Computed values

Task: estimate the rev-vdW-DF2 result for CH2NH2 adsorbed on the Rh(111) surface.
Answer: shortest C-Rh distance (adsorbate C, surface Rh) 2.08 angstrom, shortest N-Rh distance (adsorbate N, surface Rh) 2.11 angstrom, intra-adsorbate C–H bond length 1.10 angstrom, intra-adsorbate C–N bond length 1.48 angstrom and intra-adsorbate N–H bond length 1.02 angstrom

Task: estimate the rev-vdW-DF2 result for the reaction SiHCl2* → SiHCl* + Cl* on Ru(0001) (remark: this method missed its lab check; the barrier may be far too high, as the path may not begin at the reactant's lowest pose).
Answer: forward activation barrier from the adsorbed reactant 0.57 eV